Computed values

gas-phase reaction Ru(tmm)(CO)2 + Si(OH)(NH2)3 → RuH(OSi(NH2)3)(tmm)(CO)2, second reactant: a molecular model of a silanol on nitride; surface modeled: silicon nitride; tmm: trimethylenemethane by ωB97M-V//ωB97X-D3(BJ) (remark: not checked against measurements) → activation enthalpy at 298 K (from separated reactants, triplet path) 216.5 kJ/mol
stepped Ir(211) with one Ir atom at a depth of 0.7 Å replaced by Mn by rev-vdW-DF2 (remark: this method missed its lab check on pure metals) → substitution energy (Mn taken from a free Mn atom, Ir returned to solid Ir) -4.61 eV, segregation energy (from the like site 4.6 Å deep, negative if this site is favored) -0.16 eV